[TM] Ca₂Rh (101) surface in No. 140, t_film = 11.5 Å: work function = 3.00 eV
[MVS] Ba₂Mg₆Sn₃ (10-10) surface in No. 189, t_film = 7.6 Å (remark: doubtful): work function = 3.07 eV
[HSE06] La₃Cu (100) surface in No. 44, t_film = 5.4 Å: work function = 3.02 eV
[PBEsol] Ag₃Zn₃Al (0001) surface in No. 176, t_film = 4.4 Å: work function = 4.41 eV
[r2SCAN] Nb₂Pt (101) surface in No. 140, t_film = 6.0 Å: work function = 4.32 eV
[r2SCAN+rVV10] CrRu3 in Pmmn, (001) surface, 9.2 Å film: work function = 4.74 eV
[HSE12s] La₂Sc₄Ge₃O₂ (101) surface in No. 139, t_film = 8.4 Å: work function = 2.63 eV
[HSE06] V₃Rh₇, (100)-oriented film, slab thickness ca. 13 Å, Miller indices {110} in the underlying cubic lattice, Pt substitution at the outermost Rh positions: work function = 4.39 eV
[r2SCAN+SOC] TiV₅W₆ (001) surface in No. 71, t_film = 6.5 Å: work function = 4.95 eV
[r2SCAN+D3(BJ)+SOC] Hf₂CuGa (110) surface in No. 225, t_film = 9.2 Å: work function = 4.27 eV
[r2SCAN] Rb₂WBr₆ (111) surface in No. 225, t_film = 17.9 Å: work function = 4.25 eV
[HSE06] Sr₂In₃Bi₂ (110) surface in No. 12, t_film = 9.5 Å: work function = 3.24 eV
[PBEsol] Hf₄AuSnN₂ (11-20) surface in No. 187, t_film = 8.1 Å: work function = 3.65 eV
[r2SCAN] CoTi2Se4, (110) film, about 10 Å thick, with S for the outermost Se (remark: doubtful): work function = 4.76 eV
[r2SCAN] Sc₂In₂GaN₅ (100) surface in No. 12, t_film = 9.2 Å: work function = 5.22 eV
[r2SCAN] TiTa₆W₅ (001) surface in No. 71, t_film = 20.5 Å: work function = 4.87 eV